First-principles data

Q: What does DFT-r2SCAN give for jadeite (NaAlSi$_{2}$O$_{6}$) (temperature: 300)?
A: The c-axis κ$_{lat}$ at 300 K from first-principles Boltzmann transport (r²SCAN) is 12.03 W/m-K.
In experiments on it, the thermal conductivity is 5.6 W/(m K) (jadeite, 298 K, average of literature measurements, mostly 20-35 C).

Q: What does r²SCAN+rVV10 give for Nb$_{2}$SiTe$_{4}$ (P$\bar{1}$, #2) (temperature: 300)?
A: The c-axis κ$_{lat}$ at 300 K from first-principles Boltzmann transport (r²SCAN) is 19.09 W/m-K.

Task: estimate the DFT-r2SCAN result for AlSiCN (Pmn2$_{1}$, #31) (temperature: 300).
Answer: c-axis κ$_{lat}$ at 300 K from first-principles Boltzmann transport (r²SCAN) 235.32 W/m-K

Task: estimate the DFT-r2SCAN result for MgBe$_{2}$O$_{3}$ (Cmc2$_{1}$, #36) (temperature: 300).
Answer: c-axis κ$_{lat}$ at 300 K from first-principles Boltzmann transport (r²SCAN) 39.31 W/m-K

Q: What does r²SCAN+rVV10 give for Cs$_{2}$CdGeSe$_{4}$ (C2/c, #15) (temperature: 300)?
A: The c-axis κ$_{lat}$ at 300 K from first-principles Boltzmann transport (r²SCAN) is 0.26 W/m-K.

Q: What does DFT-r2SCAN give for zinc-blende cadmium sulfide (F$\bar{4}$3m, #216) (temperature: 300)?
A: The c-axis κ$_{lat}$ at 300 K from first-principles Boltzmann transport (r²SCAN) is 15.16 W/m-K.
Experimentally, CdS (greenockite, P63mc) has a thermal conductivity of 16 W/(m K) (along c).

Q: What does r²SCAN+rVV10 give for chalcopyrite silver gallium selenide (I$\bar{4}$2d, #122) (temperature: 300)?
A: The c-axis κ$_{lat}$ at 300 K from first-principles Boltzmann transport (r²SCAN) is 0.62 W/m-K.
When it is measured, the thermal conductivity is 1 W/(m K) (single crystal, along c).

Q: What does r²SCAN+rVV10 give for Hg$_{2}$CdZnS$_{4}$ (P$\bar{4}$2m, #111) (temperature: 300)?
A: The c-axis κ$_{lat}$ at 300 K from first-principles Boltzmann transport (r²SCAN) is 0.73 W/m-K.

Q: What does DFT-r2SCAN give for Sm$_{3}$VO$_{7}$ (P2$_{1}$/c, #14) (temperature: 300)?
A: The c-axis κ$_{lat}$ at 300 K from first-principles Boltzmann transport (r²SCAN) is 3.29 W/m-K.

Task: estimate the DFT-r2SCAN result for MgTeO$_{4}$ (Cmmm, #65) (temperature: 300, grain: 20).
Answer: c-axis κ$_{lat}$ at 300 K from first-principles Boltzmann transport (r²SCAN) 49.93 W/m-K

Task: estimate the DFT-r2SCAN result for ZnBe$_{7}$O$_{8}$ (Cmc2$_{1}$, #36) (temperature: 300).
Answer: c-axis κ$_{lat}$ at 300 K from first-principles Boltzmann transport (r²SCAN) 59.52 W/m-K

Q: What does r²SCAN+rVV10 give for CdAlBiTe (R3m, #160) (temperature: 300)?
A: The c-axis κ$_{lat}$ at 300 K from first-principles Boltzmann transport (r²SCAN) is 5.75 W/m-K.